| Compound | Space group | Case | Theory | Remark | Result |
|---|---|---|---|---|---|
| Co | P6₃/mmc, #194 | free-standing 1.19 nm thick (0001) film, 6 atomic layers thick, top surface covered by an ordered oxygen overlayer at 9.6 atoms nm⁻² | PBEsol | - | largest atomic moment, m_max 1.71 μ_B; min. on-site moment μ_min (negative if antiparallel to μ_max) 0.06 μ_B; signed sum of atomic magnetic moments in the 13-atom cell 18.69 μ_B |
| W–(cyclic CCHCHCHCHCH) fragment on the W(110) surface | - | - | rev-vdW-DF2 | an adsorbate's ring lies on the surface, and has nearly left its metal | shortest W(adsorbate)–W(surface) bond length 2.50 Å; minimum adsorbate–surface C–W distance 2.18 Å; length of the W–C bond in the adsorbed state 2.12 Å; longest C–C bond in the adsorbed species 1.48 Å |
| cubic Y2O3 | Ia-3 | interstitial H next to interstitial O, charge +1, C1 symmetry | HSE06 at r2SCAN's lattice | the structure may be metastable in r2SCAN | hydrogen–oxygen bond distance in the defect center 0.982 Å; d(H···O) from the defect H to the closest acceptor it faces 1.893 Å; d(O–O) at the defect 1.448 Å |
| quartz (SiO₂) | P3₂21, #154 | Sn_Si–Hᵢ pair, M_tot = 0 μ_B at q = +1, M_tot = 1 μ_B at q = 0 | r2SCAN | such values missed their lab check | emission bandwidth at 0 K for hole capture by a center of charge 0 0.57 eV |
| Rh₂Si | Pnma, #62 | Co₂Si structure with b < a < c, under uniaxial tensile stress in the [001] direction | r2SCAN | - | transverse strain perpendicular to the loading direction and to [100] at 15% tensile strain -5.5 %; transverse strain perpendicular to the loading direction and to [100] at 17.5% tensile strain -6.5 %; transverse strain perpendicular to the loading direction and to [100] at 20% tensile strain -7.5 %; transverse strain perpendicular to the loading direction and to [100] at 22.5% tensile strain -8.4 % |
| HfO₂/SiO₂ bilayer on (110) silicon | - | Hf atom (bonded to 1 H at 1.84 Å and 5 O at 1.92 to 2.30 Å; bonded to the added H; 2.0 Å into the amorphous HfO2 from the SiO2/HfO2 interface nearest the channel's lower face) at interstitial H (charge -1; 0.3 Å into the amorphous HfO2 from the SiO2/HfO2 interface nearest the channel's lower face) in a stack | PBEsol ΔSCF on HSE06 geometries | atoms' shifts narrowly missed their lab check; one small model of the interface; without the defect, a final state kept from drawing electrons into an empty level; a final state kept from drawing electrons into an empty level; the frozen core made Hf's shifts 21% too large in test molecules | Hf 4f chemical shift relative to the same atom in the absence of the defect -0.90 eV; initial-state contribution to the Hf 4f core-level shift relative to the same atom without the defect -0.83 eV; Hf 4f chemical shift due to final-state effects, relative to the same atom in the defect-free system -0.07 eV |
| Cu₂Al₃ | P3̄m1, #164 | free-standing 0.62 nm diameter [10-10] nanowire, 15 atoms/cell, cell formula Al₉Cu₆ | PBEsol on rescaled r2SCAN geometries | not checked against measurements; run without spin, though it may be magnetic | energy ΔE above the bulk crystalline phase (T = 0 K) 0.906 eV atom⁻¹; excess energy per unit nominal surface area at 0 K 1.56 J m-2 |
| amorphous Ga-Zn oxide (Ga:Zn = 5:1) | - | O atom (bonded to 3 Ga; 3.46 Å from the defect) at an O vacancy holding two H (charge +2; as one H on metal and a hydroxyl; the missing O was bonded to 2 Ga and 1 Zn; nearest metals Ga at 1.8 Å, Ga at 2.1 Å, Zn at 2.5 Å, Ga at 2.9 Å and Ga at 3.1 Å) | r2SCAN | not checked against measurements; a learned potential made the glass; without the cell's charged background, about 0.2 eV higher per unit of positive charge; with the core hole its sign may differ | O 1s XPS binding energy shift (initial-state approximation) referenced to the mean of all O sites in the defect-free film 0.27 eV; initial-state contribution to the O 1s binding energy shift, referenced to the same atom with no defect present 0.16 eV |
| Pd diffusion in the fcc Ir matrix, away from grain boundaries | - | - | RPBE | the same calculation in r2SCAN missed its lab check | activation enthalpy of diffusion, including any defect formation enthalpy 3.91 eV |
| rutile GeO₂:Ti (P42/mnm) with Ti_Ge on 6.25% of Ge sites, 2.2×10²¹ cm⁻³ | - | neutral dopants in a periodic supercell, undoped r2SCAN lattice parameters, without SOC | TASK on r2SCAN geometries | not checked against measurements | doping-induced valence band edge shift (aligned at the host cores) -0.013 eV; spectral weight retained by the valence band edge 100 %; atom-projected weight of Ti at the valence band edge EV 0.1 %; shift of the conduction band minimum on doping, referenced to the host atomic cores 0.266 eV; retained spectral weight at the conduction band minimum (CBM) 91 %; atom-projected weight of Ti at the conduction band edge EC 1.0 % |
| amorphous InGaZnO_x (In/Ga/Zn molar ratio 1/1/2) | - | O atom (neighbours Ga at 1.86 Å (which has 4 O), Zn at 1.91 Å (4 O), In at 2.03 Å (5 O); 2.88 Å from the defect) at an O vacancy holding one H (charge -1; as H on metal; the missing O was bonded to 1 In, 1 Ga and 2 Zn; nearest metals In at 1.6 Å, Ga at 1.6 Å, Zn at 2.5 Å, Ga at 2.9 Å and Zn at 2.9 Å) | HSE06 on r2SCAN geometries | such values missed their lab check; a learned potential made the glass; metals trap two of the electrons, and in HSE06 such forms are almost never as stable as charge +1 | ¹⁷O quadrupole coupling constant (C_Q) 5.60 MHz; η (EFG) 0.14 |
| amorphous InGaZnO₄ (bare surface) | - | one impact of a neutral 35 eV Ar atom, impact along the surface normal, aimed at 0.1 Å from the centre of the broadest gap between the top-lying atoms, b = 1.13 Å relative to O 1.8 Å below the top and b = 1.83 Å relative to Zn 2.4 Å below the top, slab at 0 K, depths from the host's highest atom, sign negative above it | r2SCAN molecular dynamics | one trajectory, not a mean; a learned potential made the glass | projectile kinetic energy Ek at time 35.4 fs 16.06 eV; projectile kinetic energy Ek at time 42.7 fs 16.18 eV; projectile kinetic energy Ek at time 65.2 fs 1.21 eV; projectile kinetic energy Ek at time 83.4 fs 2.88 eV; projectile kinetic energy Ek at time 181.5 fs 0.69 eV; projectile kinetic energy Ek at time 261.7 fs 1.80 eV |
| amorphous InGaZnO_x (In/Ga/Zn molar ratio 1/2/1) | - | Ga atom (bonded to 4 O; 2.53 Å from the defect) at interstitial H (charge -1; as H on metal; nearest metals In at 1.7 Å, Ga at 2.5 Å, Ga at 3.1 Å, Ga at 3.1 Å and In at 3.2 Å) | HSE06 on r2SCAN geometries | such values missed their lab check; a learned potential made the glass; usually not the lowest form at this charge | ⁷¹Ga NMR quadrupolar coupling parameter C_Q -19.5 MHz |
| 3/4-ML F-covered AlN(0001) (ML = one F per top Al) | - | ligand transfer F* + Hacac → acac* + HF, which hands acac to a top Al atom (originally bonded to 3 N and 3 F), surface area of 1.33 nm² per cell | r2SCAN+rVV10 | this method missed its lab check on barriers; a bond has opened before the start, over an unknown barrier; other bonds change too; the barrier may be largely the molecule's release from another site; the polar slab has an unscreened field; the product has a lower form | highest overall barrier between any state and a later state, with the desorption step counted 1.95 eV |
| the reaction 27 Mo2N(s) + Mo((CH3)3CN)2(N(CH3)2)2(g) → 12 Mo2C(s) + 31 MoN(s) + 15 H2(g) | - | - | optB88-vdW//rev-vdW-DF2 | this method missed its lab check, putting depositions too far uphill | E_elec(products) − E_elec(reactants) -5.97 eV; reaction free energy at 200 °C with each gas at 1 bar -15.30 eV; reaction free energy at 300 °C with each gas at 1 bar -16.53 eV; reaction free energy at 400 °C with each gas at 1 bar -17.77 eV |
| RuAl | Pm-3m | Sc migration by the vacancy mechanism, on Al's site, paired with a vacancy of Al | r2SCAN | not checked against measurements; a structure wasn't relaxed in its final electronic state; the vacancy wasn't relaxed in its final electronic state; in the lowest pair an atom of Ru has filled the Al vacancy and left its own site empty | solute–vacancy binding enthalpy at 0 K (positive when the pair is bound) 0.19 eV |
| hydroxylated α-Al2O3(0001), with 15.3 bridging OH per nm² | - | band of the O-H stretch of OH bonded to two Al (one mode per cell) at the reacting site after the step O-H* + RuCp2 → O-Ru(C5H5)* + CpH, 1.4 nm² cell | PBEsol | not checked against measurements; the product may have lower forms; rough, from few k-points | IR band intensity per simulation cell (sum over both field directions parallel to the surface) 3.3 km/mol |
| the aqueous cleavage of the Si-C bond of Si(OH)3-C2H5 (a cluster model of a low-k film, as made or after a plasma) by acid hydrolysis with H3O⁺ | - | 3 further explicit waters, etchant at 1 mol/L, dissociative path | r2SCAN-D4/SMD//B3LYP-D4 | this method missed its lab check; the change with temperature is unreliable; probably too high, as the hydronium must stay beside the bond | log10 of the Eyring rate constant per bond (s⁻¹) at 80 °C and 1 M etchant -11.3; log10 of the Eyring rate constant per bond (s⁻¹) at 160 °C and 1 M etchant -8.7 |
| free-standing (101) slab of tetragonal (P42/nmc) ZrO₂ with 6 cation layers | - | indexed on a 3.6 × 3.6 × 5.2 Å cell, bare, doped with 1 N for O and 1 F for O per 45 Å² cell, dopants in the middle layers | r2SCAN+rVV10 | not checked against measurements | mean Δ bond vector, doped vs undoped, cation layer 1 from the surface, symmetrized over both faces 0.09 Å; mean Δ bond vector, doped vs undoped, cation layer 2 from the surface, symmetrized over both faces 0.06 Å; mean Δ bond vector, doped vs undoped, cation layer 3 from the surface, symmetrized over both faces 0.10 Å |
| e + Mo(CO)₃(PH₃) → CO + Mo(CO)₂(PH₃)+ + 2e (dissociative ionization, gas phase) | - | - | CCSD(T)//ωB97X-D3(BJ) | not checked against measurements; a ground state's spin is unsure | 0 K thermochemical limit for the reaction 9.05 eV |
| amorphous In-Ga-Zn oxide (In:Ga:Zn = 2:1:3) | - | O atom (bonded to 4 Zn; 3.05 Å from the defect) at an O vacancy (charge +2; the missing O was bonded to 1 In, 1 Ga and 2 Zn; nearest metals Zn at 2.2 Å, Ga at 2.3 Å, Zn at 2.4 Å, In at 2.6 Å and Zn at 3.4 Å) | r2SCAN | such values missed their lab check; a learned potential made the glass | ¹⁷O quadrupole coupling constant (C_Q) -1.81 MHz; η (EFG) 0.72 |
| monoclinic HfO2 | P21/c | La on Hf's site next to Nb on Hf's site, charge +2, spin 1, about C1 symmetry, nucleus: Hf with 7 O at 2.02 to 2.51 Å, 6.39 Å from the atom with the most spin | r2SCAN on HSE06 geometries | the isotropic part lacks core polarization | ¹⁷⁷Hf isotropic hyperfine parameter a_iso -9.09 MHz; axial part (A∥ − A_iso)/2 of the ¹⁷⁷Hf hyperfine tensor -0.40 MHz |
| hydroxylated bixbyite In2O3(111), with 3.4 bridging OH per nm² | - | reaction O-InMe2* + H2O2 → O-InMe(OMe)* + H2O (oxidant's insertion; following O-H* + InMe3 → O-InMe2* + CH4; the grafted In is bonded to one O and one OH of the surface), 1.78 nm² cell | HSE06-D3(BJ)//r2SCAN+rVV10 | not checked against measurements; a higher saddle may lie on the way; a lower path may exist; other bonds change too; the barrier may be largely the molecule's release from another site | activation barrier relative to the adsorbed state 1.84 eV; saddle-point energy relative to the separated reactants 0.45 eV; reverse barrier height with respect to an intermediate 4.17 eV |
| germanium vacancy (V_Ge) in the vicinity of the Ge(001)-HfO₂ interface | - | on the Ge side, 3.2 Å from interface 1 (HfO₂ on the top (001) face of Ge), site with 4 Ge nearest neighbors | HSE06 | one site in one model; one charge is only metastable; includes a wider rearrangement of the stack; an unsure charge correction; this method missed its lab check | vertical CTL (+4 → +3) referenced to the Ge VBM -0.02 eV; E(q = +3, geometry of q = +4) − E(q = +3, relaxed geometry) 0.13 eV; vertical CTL (+3 → +4) referenced to the Ge VBM -0.32 eV; E(q = +4, geometry of q = +3) − E(q = +4, relaxed geometry) 0.17 eV; configuration-coordinate difference ΔQ between the +4 and +3 charge states 3.3 amu^½ Å |
| bare β-Si₃N₄ (0001) surface | - | C atom (in C6H14NSi; bonded to 2 H and C, and to Si of the surface; C-C 1.54 Å, C-surface Si 1.89 Å) of reacted SiH3(NiPr2) (split into C6H14NSi (on N and Si), H (on Si) and 2 × H (on N)), 0.67 nm⁻² coverage | r2SCAN+rVV10 | the surface is metastable, as it has a lower form; other products may be lower | C–H bond length 1.09 Å; z coordinate relative to the highest non-hydrogen atom of the slab without adsorbate 1.4 Å |
| reaction SiH3CH3* → CH3* + SiH3* on Si-terminated MnP-type RhSi(011) (axes b < a < c) precovered with 4.4 CH2CHCH2 per nm² | - | in-plane cell area 1.58 nm² | harmonic transition-state theory on rev-vdW-DF2 | this method missed its lab check on clean surfaces' barriers; the layer rearranges into a higher form than its reference, and a lower one may exist; the barrier may be too high, as the path starts above the reactants' lowest state | common logarithm of the rate constant of the back reaction in s⁻¹ per site, at 300 °C and unit coverages -24.0 |
| amorphous ternary oxide containing indium and gallium in a mole ratio of 1 to 5 | - | Ga atom (bonded to 5 O; 3.81 Å from the defect) at an O vacancy (charge +2; the missing O was bonded to 3 Ga; nearest metals Ga at 1.8 Å, Ga at 2.3 Å, Ga at 2.4 Å, Ga at 2.5 Å and In at 3.5 Å) | HSE06 on r2SCAN geometries | such values missed their lab check; a learned potential made the glass | ⁷¹Ga NMR quadrupolar coupling parameter C_Q 10.4 MHz |
| Pt_Ni in a-Ni₆₀Nb₄₀ | - | mean of the per-site values | PBEsol on r2SCAN geometries | not checked against measurements; a learned potential made the glass; only 2 sites gave a value | substitutional formation energy referenced to bulk Pt and bulk Ni -0.45 eV |
| the aqueous cleavage of the Si-H bond of SiH(GeH3)2-H (a cluster model of SiGe) by OH⁻ with N(CH3)4⁺ | - | 3 further explicit waters, etchant at 1 mol/L, its parts already together, associative path | ωB97M-V/SMD//B3LYP-D4 | this method missed its lab check; the change with temperature is unreliable; rough, as its top isn't a saddle | ΔG‡(80 °C, largest rise from reactants or any earlier minimum) 71.0 kJ/mol; base-10 logarithm of the per-bond Eyring rate in s⁻¹ at 80 °C and a pre-associated etchant concentration of 1 mol L⁻¹ 2.4 |
| amorphous InGaZnO_x (In/Ga/Zn molar ratio 2/1/2) | - | Ga atom (neighbours O at 1.83, 1.87 and 1.88 Å; H at 1.58 Å; nearest metal In at 3.04 Å; 1.58 Å from the defect) at an O vacancy holding one H (charge -1; as H on metal; the missing O was bonded to 1 Ga and 3 Zn; nearest metals Zn at 1.7 Å, Ga at 2.1 Å, Zn at 2.5 Å, Zn at 2.8 Å and In at 2.8 Å) | HSE06 on r2SCAN geometries | such values missed their lab check; a learned potential made the glass; it may ionize in a larger cell; metals trap two of the electrons, and in HSE06 such forms are almost never as stable as charge +1 | ⁷¹Ga NMR quadrupolar coupling parameter C_Q 19.6 MHz; η (EFG) 0.76 |
| bilayer of PtSSe (S-Pt-Se from the bottom) on GaS midway between AbbA BcA and AbbA CaB stacking | - | sites labeled bottom to top, uppercase for anions and lowercase for cations, strained to the same lattice parameter | HSE06-D3(BJ) on r2SCAN+rVV10 geometries | not checked against measurements; sensitive to the layer spacing, which this method didn't relax | stacking energy relative to AbbA BcA 31.04 meV per unit cell |
| hexagonal GaN | - | Sn_Ga–V_N pair, charge +1, spin 1/2, about C1 symmetry, nucleus: Ga with 3 N at 1.92 to 1.96 Å, with the most spin | HSE06 | the isotropic part lacks core polarization | ⁶⁹Ga principal hyperfine coupling constant (smallest in magnitude) 663 MHz; intermediate-magnitude principal value of the ⁶⁹Ga hyperfine tensor 665 MHz; gallium-69 hyperfine parameter along the principal axis of strongest coupling 781 MHz |